Simulation summary

When HfS5SeZr [Pm] is calculated with r2SCAN+rVV10 and r2SCAN (remark: signs depend on the cell's orientation), the piezoelectric polarisation per unit strain, e11 is 0.32 C/m2, the piezoelectric polarisation per unit strain, e12 is 0.04 C/m2, the piezoelectric polarisation per unit strain, e13 is 0.01 C/m2, the piezoelectric polarisation per unit strain, e15 is 0.00 C/m2, the piezoelectric polarisation per unit strain, e24 is 0.07 C/m2 and the piezoelectric polarisation per unit strain, e26 is -0.01 C/m2.
We ran r2SCAN+U and HSE06 on MnInCr2O6 [P1] (remark: signs depend on the cell's orientation) and found that its piezoelectric polarisation per unit strain, e21 is -0.09 C/m2, its piezoelectric polarisation per unit strain, e22 is 0.05 C/m2, its piezoelectric polarisation per unit strain, e23 is -0.14 C/m2, its piezoelectric polarisation per unit strain, e24 is 0.09 C/m2, its piezoelectric polarisation per unit strain, e25 is 0.11 C/m2 and its piezoelectric polarisation per unit strain, e26 is 0.38 C/m2.
When KS4SiY [P2_1] is calculated with DFT (r2SCAN) (remark: signs depend on the cell's orientation), the piezoelectric polarisation per unit strain, e14 is -0.03 C/m2, the piezoelectric polarisation per unit strain, e16 is -0.07 C/m2, the piezoelectric polarisation per unit strain, e21 is 0.12 C/m2, the piezoelectric polarisation per unit strain, e22 is 0.27 C/m2, the piezoelectric polarisation per unit strain, e23 is -0.11 C/m2 and the piezoelectric polarisation per unit strain, e25 is -0.02 C/m2.
When Ba2Ge2MgO7 [P-42_1m] is calculated with DFT (r2SCAN) (remark: signs depend on the cell's orientation), the piezoelectric polarisation per unit strain, e14 is 0.14 C/m2 and the piezoelectric polarisation per unit strain, e36 is -0.09 C/m2.
We ran r2SCAN+rVV10 and r2SCAN on MoSe16W7 [P-6m2] (remark: signs depend on the cell's orientation) and found that its piezoelectric polarisation per unit strain, e22 is -0.02 C/m2.
When BaGaNdO4 [P2_12_12_1] is calculated with DFT (r2SCAN) (remark: signs depend on the cell's orientation), the piezoelectric polarisation per unit strain, e14 is 0.01 C/m2, the piezoelectric polarisation per unit strain, e25 is -0.02 C/m2 and the piezoelectric polarisation per unit strain, e36 is 0.11 C/m2.
We ran DFT (r2SCAN) on B2BaSe6Si [P1] (remark: signs depend on the cell's orientation) and found that its piezoelectric polarisation per unit strain, e31 is -0.01 C/m2, its piezoelectric polarisation per unit strain, e32 is 0.07 C/m2, its piezoelectric polarisation per unit strain, e33 is 0.51 C/m2, its piezoelectric polarisation per unit strain, e34 is 0.02 C/m2, its piezoelectric polarisation per unit strain, e35 is 0.19 C/m2 and its piezoelectric polarisation per unit strain, e36 is 0.14 C/m2.
When GeKS4Y [P2_1] is calculated with r2SCAN+rVV10 and r2SCAN (remark: signs depend on the cell's orientation), the piezoelectric polarisation per unit strain, e14 is -0.01 C/m2, the piezoelectric polarisation per unit strain, e16 is -0.07 C/m2, the piezoelectric polarisation per unit strain, e21 is 0.12 C/m2, the piezoelectric polarisation per unit strain, e22 is 0.27 C/m2, the piezoelectric polarisation per unit strain, e23 is -0.12 C/m2 and the piezoelectric polarisation per unit strain, e25 is 0.00 C/m2.
When Mn3SiS2F6 [C2] is calculated with r2SCAN+U and HSE06 (remark: signs depend on the cell's orientation), the piezoelectric polarisation per unit strain, e14 is 0.25 C/m2, the piezoelectric polarisation per unit strain, e16 is -0.34 C/m2, the piezoelectric polarisation per unit strain, e21 is -0.07 C/m2, the piezoelectric polarisation per unit strain, e22 is -0.03 C/m2, the piezoelectric polarisation per unit strain, e23 is -0.15 C/m2 and the piezoelectric polarisation per unit strain, e25 is 0.14 C/m2.
We ran DFT (r2SCAN) on O6SiSrTe [P312] (remark: signs depend on the cell's orientation) and found that its piezoelectric polarisation per unit strain, e14 is -0.13 C/m2 and its piezoelectric polarisation per unit strain, e22 is -0.21 C/m2.
When AlGeLi3O5 [Pna2_1] is calculated with DFT (r2SCAN) (remark: signs depend on the cell's orientation), the piezoelectric polarisation per unit strain, e15 is -0.23 C/m2, the piezoelectric polarisation per unit strain, e24 is -0.27 C/m2, the piezoelectric polarisation per unit strain, e31 is -0.35 C/m2, the piezoelectric polarisation per unit strain, e32 is -0.37 C/m2 and the piezoelectric polarisation per unit strain, e33 is 1.05 C/m2.
When CuGaMnS3 [Cm] is calculated with r2SCAN and HSE06 (remark: signs depend on the cell's orientation), the piezoelectric polarisation per unit strain, e11 is 0.14 C/m2, the piezoelectric polarisation per unit strain, e12 is -0.05 C/m2, the piezoelectric polarisation per unit strain, e13 is -0.07 C/m2, the piezoelectric polarisation per unit strain, e15 is 0.02 C/m2, the piezoelectric polarisation per unit strain, e24 is 0.08 C/m2 and the piezoelectric polarisation per unit strain, e26 is -0.09 C/m2.
When ferroelectric cesium dihydrogen phosphate is calculated with DFT (r2SCAN) (remark: signs depend on the cell's orientation), the piezoelectric polarisation per unit strain, e34 is -0.06 C/m2 and the piezoelectric polarisation per unit strain, e36 is -0.01 C/m2.
When Ba2Se5Si [Cm] is calculated with r2SCAN+rVV10 and r2SCAN (remark: signs depend on the cell's orientation), the piezoelectric polarisation per unit strain, e31 is 0.15 C/m2, the piezoelectric polarisation per unit strain, e32 is 0.09 C/m2, the piezoelectric polarisation per unit strain, e33 is -0.79 C/m2 and the piezoelectric polarisation per unit strain, e35 is 0.31 C/m2.
We ran r2SCAN+rVV10 and r2SCAN on Ag2BaSe3SiTe [P1] (remark: signs depend on the cell's orientation) and found that its piezoelectric polarisation per unit strain, e31 is -0.18 C/m2, its piezoelectric polarisation per unit strain, e32 is 0.00 C/m2, its piezoelectric polarisation per unit strain, e33 is -0.01 C/m2, its piezoelectric polarisation per unit strain, e34 is 0.00 C/m2, its piezoelectric polarisation per unit strain, e35 is -0.03 C/m2 and its piezoelectric polarisation per unit strain, e36 is -0.15 C/m2.
When Cu3S8Ta2Tl3 [C2] is calculated with r2SCAN+rVV10 and r2SCAN (remark: signs depend on the cell's orientation), the piezoelectric polarisation per unit strain, e14 is 0.01 C/m2, the piezoelectric polarisation per unit strain, e16 is -0.11 C/m2, the piezoelectric polarisation per unit strain, e21 is -0.07 C/m2, the piezoelectric polarisation per unit strain, e22 is 0.04 C/m2, the piezoelectric polarisation per unit strain, e23 is 0.23 C/m2 and the piezoelectric polarisation per unit strain, e25 is -0.03 C/m2.
We ran r2SCAN+rVV10 and r2SCAN on AgAlP2Se6 [C2] (remark: signs depend on the cell's orientation) and found that its piezoelectric polarisation per unit strain, e14 is 0.00 C/m2, its piezoelectric polarisation per unit strain, e16 is 0.19 C/m2, its piezoelectric polarisation per unit strain, e21 is 0.18 C/m2, its piezoelectric polarisation per unit strain, e22 is -0.17 C/m2, its piezoelectric polarisation per unit strain, e23 is 0.01 C/m2 and its piezoelectric polarisation per unit strain, e25 is 0.00 C/m2.
We ran DFT (r2SCAN) on magnesium sulfide [F-43m] (remark: signs depend on the cell's orientation) and found that its piezoelectric polarisation per unit strain, e14 is 0.30 C/m2.
When Mg3Al14O24 [Cm] is calculated with DFT (r2SCAN) (remark: signs depend on the cell's orientation), the piezoelectric polarisation per unit strain, e31 is 0.12 C/m2, the piezoelectric polarisation per unit strain, e32 is -0.10 C/m2, the piezoelectric polarisation per unit strain, e33 is 0.20 C/m2 and the piezoelectric polarisation per unit strain, e35 is 0.05 C/m2.
We ran DFT (r2SCAN) on GeHfNi [F-43m] (remark: signs depend on the cell's orientation) and found that its piezoelectric polarisation per unit strain, e14 is 0.53 C/m2.
When Hg2Se4Sn [I-4] is calculated with r2SCAN+rVV10 and r2SCAN (remark: signs depend on the cell's orientation), the piezoelectric polarisation per unit strain, e14 is 0.40 C/m2, the piezoelectric polarisation per unit strain, e15 is 0.00 C/m2, the piezoelectric polarisation per unit strain, e31 is -0.04 C/m2 and the piezoelectric polarisation per unit strain, e36 is 0.42 C/m2.
When Ag2GaBS4 [I-4] is calculated with DFT (r2SCAN) (remark: signs depend on the cell's orientation), the piezoelectric polarisation per unit strain, e14 is 0.38 C/m2, the piezoelectric polarisation per unit strain, e15 is -0.03 C/m2, the piezoelectric polarisation per unit strain, e31 is -0.12 C/m2 and the piezoelectric polarisation per unit strain, e36 is 0.02 C/m2.
We ran r2SCAN+rVV10 and r2SCAN on BiO(NO3) [Aem2] (remark: signs depend on the cell's orientation) and found that its piezoelectric polarisation per unit strain, e15 is 0.34 C/m2, its piezoelectric polarisation per unit strain, e24 is 0.60 C/m2, its piezoelectric polarisation per unit strain, e31 is 0.51 C/m2, its piezoelectric polarisation per unit strain, e32 is 1.23 C/m2 and its piezoelectric polarisation per unit strain, e33 is 1.85 C/m2.
When Zr2FePdSb2 [I-42d] is calculated with DFT (r2SCAN) (remark: signs depend on the cell's orientation), the piezoelectric polarisation per unit strain, e14 is 0.47 C/m2 and the piezoelectric polarisation per unit strain, e36 is 0.82 C/m2.
When Ca5Co2Sc2O12 [C2] is calculated with r2SCAN+U and HSE06 (remark: signs depend on the cell's orientation), the piezoelectric polarisation per unit strain, e14 is 0.03 C/m2, the piezoelectric polarisation per unit strain, e16 is -0.09 C/m2, the piezoelectric polarisation per unit strain, e21 is 0.05 C/m2, the piezoelectric polarisation per unit strain, e22 is 0.07 C/m2, the piezoelectric polarisation per unit strain, e23 is 0.09 C/m2 and the piezoelectric polarisation per unit strain, e25 is -0.03 C/m2.
When BiInSe2 [R3m] is calculated with r2SCAN+rVV10 and r2SCAN (remark: signs depend on the cell's orientation), the piezoelectric polarisation per unit strain, e15 is 0.58 C/m2, the piezoelectric polarisation per unit strain, e22 is -0.43 C/m2, the piezoelectric polarisation per unit strain, e31 is 0.68 C/m2 and the piezoelectric polarisation per unit strain, e33 is 2.85 C/m2.
When Li2CaGeO4 [I-42m] is calculated with DFT (r2SCAN) (remark: signs depend on the cell's orientation), the piezoelectric polarisation per unit strain, e14 is -0.57 C/m2 and the piezoelectric polarisation per unit strain, e36 is -1.67 C/m2.
When Al2MgSeTe3 [P1] is calculated with r2SCAN+rVV10 and r2SCAN (remark: signs depend on the cell's orientation), the piezoelectric polarisation per unit strain, e21 is 0.00 C/m2, the piezoelectric polarisation per unit strain, e22 is 0.03 C/m2, the piezoelectric polarisation per unit strain, e23 is 0.02 C/m2, the piezoelectric polarisation per unit strain, e24 is -0.02 C/m2, the piezoelectric polarisation per unit strain, e25 is -0.11 C/m2 and the piezoelectric polarisation per unit strain, e26 is 0.00 C/m2.
We ran DFT (r2SCAN) on LiInRh4O8 [F-43m] (remark: signs depend on the cell's orientation) and found that its piezoelectric polarisation per unit strain, e14 is 0.25 C/m2.
When As4Be2GeSi [I-4] is calculated with DFT (r2SCAN) (remark: signs depend on the cell's orientation), the piezoelectric polarisation per unit strain, e14 is -0.16 C/m2, the piezoelectric polarisation per unit strain, e15 is 0.00 C/m2, the piezoelectric polarisation per unit strain, e31 is -0.02 C/m2 and the piezoelectric polarisation per unit strain, e36 is -0.15 C/m2.
When Ba7Nb3O15 [P1] is calculated with r2SCAN and HSE06 (remark: signs depend on the cell's orientation), the piezoelectric polarisation per unit strain, e21 is -0.03 C/m2, the piezoelectric polarisation per unit strain, e22 is 0.00 C/m2, the piezoelectric polarisation per unit strain, e23 is 0.07 C/m2, the piezoelectric polarisation per unit strain, e24 is 0.03 C/m2, the piezoelectric polarisation per unit strain, e25 is 0.05 C/m2 and the piezoelectric polarisation per unit strain, e26 is -0.30 C/m2.
When O8Si2V3 [Pc] is calculated with r2SCAN+U and HSE06 (remark: signs depend on the cell's orientation), the piezoelectric polarisation per unit strain, e11 is -1.16 C/m2, the piezoelectric polarisation per unit strain, e12 is 0.46 C/m2, the piezoelectric polarisation per unit strain, e13 is 0.45 C/m2, the piezoelectric polarisation per unit strain, e15 is -0.63 C/m2, the piezoelectric polarisation per unit strain, e24 is -0.22 C/m2 and the piezoelectric polarisation per unit strain, e26 is -0.17 C/m2.